DFT results

Formula; Symmetry; Theory; Result
L11 PdAg; No. 166; r2SCAN; formation enthalpy -0.08 eV per atom
orthorhombic Ti5Nb5Ge6(100); No. 38; RPBE; DFT-RPBE adsorption energy E_ads of N -2.33 eV